formula	symmetry	case	theory	result
AlB2-type VB2	P6/mmm	-	phonons alone in PBEsol, at 300 K	electronic mean free path ℓ at T = 300 K 10.1 nm
Hf6ON2	P-31m	-	r²SCAN	G 110 GPa; Young's modulus E 277 GPa
Ru8Rh	I4/mmm	-	r²SCAN	G 199 GPa; Young's modulus E 498 GPa
Hf3SnC	Cmcm	(130) facet	GGA-PBEsol	E_vac − E_F 4.05 eV